Calculated properties

crystal  symmetry  functional  calculated band-gap energy [eV]
EuCd<sub>2</sub>I<sub>6</sub>  No. 162  HSE  2.3